DFT results

formula; space group; theory; remark; net moment [μB/atom]
SnS2; Fd-3m; r²SCAN; -; 0.00
orthorhombic magnesium silicon nitride; #33; HSE06; -; 0.00
NaCu2Te2; #164; r²SCAN+rVV10; -; 0.00
Sr2AsCl; #166; r²SCAN+rVV10; -; 0.00
KSrAg2Te4; #107; HSE06; -; 0.00
SiTe; P-3m1; r²SCAN+rVV10; -; 0.00
YRhO3; #62; r²SCAN; -; 0.00
CaPbTe2; #141; r²SCAN+rVV10; -; 0.00
V3Zn; #223; PBEsol; -; 0.00
thortveitite-type cadmium pyrovanadate; -; r²SCAN; -; 0.00
CsTbTe4; #125; r²SCAN; 4f moments left out; 0.00
Ba4Ir3C5; #12; r²SCAN; -; 0.00
Pd5Se2; #15; r²SCAN; -; 0.00
GaV2O4; #141; r²SCAN+U; -; 0.00
UAl; #63; r²SCAN; -; 0.00
cubic boron arsenide; -; HSE06; -; 0.00
La4Ge2I3; P-3m1; rev-vdW-DF2; -; 0.00
BiInS2; #26; r²SCAN+rVV10; -; 0.00
LiMn3Cl8; #12; r²SCAN+rVV10; the magnetic order is undecided; 0.00
Cu2ZnB2O6; #14; r²SCAN+U; -; 0.00
Ba2ZnS3; Pnma; r²SCAN; -; 0.00
Cd4Ga2O7; #194; r²SCAN; -; 0.00
Hf4BN2; Cmcm; r²SCAN; -; 0.00
GeTeO5; #4; r²SCAN; -; 0.00
LaPtIn; #189; r²SCAN; -; 0.00
La2PdCu3; Imm2; r²SCAN; -; 0.00
Ti4NbN4; #87; r²SCAN; -; 0.00
magnesium aluminum oxide; #160; r²SCAN; -; 0.00
Ca2NiSi; #62; r²SCAN; -; 0.00
NaBiSe2; R-3m; r²SCAN+rVV10; -; 0.00
CdBe2Se3; #9; HSE06; -; 0.00
Sr3AgZn; P21/m; PBEsol; -; 0.00